formula & symmetry & theory & remark & result & measured \\
\hline
ThIrBi & F-43m & DFT-r2SCAN & - & atomic volume 26.5 Å³/atom & - \\
triclinic Cu7Mn11O24 & #1 & r2SCAN+U+rVV10 & - & mass density 5.48 g/cc; energy relative to competing phases 25 meV/atom; DOS at EF 0.06 per eV per atom & - \\
MnInO3 & P63/mmc & DFT-r2SCAN & the magnetic order is undecided & net magnetization 0.00 μB/atom & - \\
orthorhombic TiGe & #62 & DFT-r2SCAN & - & mass density 6.27 g/cc; energy relative to competing phases 36 meV/atom; energy of cohesion 4.90 eV per atom; DOS at EF 0.22 per eV per atom & TiGe (orthorhombic, Pmm2): density 5.86 g/cm³ \\
tetragonal Ni6AlGe(111) & #123 & DFT-r2SCAN & - & surface energy γ 2.20 J m⁻² & - \\
KLiS & P4/nmm & r2SCAN+rVV10 & - & modulus of rigidity (G) 19 GPa; E 49 GPa & - \\
tetragonal Ag2MgSiSe4 & #121 & DD-r2SCANH with spin-orbit coupling & - & calculated energy gap 2.18 eV & - \\
orthorhombic OsSi2 & #64 & DFT-r2SCAN & - & atomic volume 14.1 Å³/atom & - \\
tetragonal TlBa2CuHgO5 & #107 & DFT-r2SCAN & - & maximum atomic magnetic moment μ_max 0.60 μ_B; saturation magnetic polarisation Js 0.00 T; absolute value of the spin polarization at EF 0.00 % & - \\
tetragonal ZnBeO2 & #122 & the RPA on the bulk modulus (on r2SCAN's orbitals) & - & random phase approximation (RPA) bulk modulus B 185 GPa & - \\
monoclinic Cd2Ge2AsP3 & #5 & DFT-r2SCAN & - & enthalpy of formation -0.16 eV per atom & - \\
NbNiB2 & Pnma & DFT-r2SCAN & - & mass density 7.52 g/cc; energy relative to competing phases -34 meV/atom; energy of cohesion 6.52 eV per atom; DOS at EF 0.23 per eV per atom & - \\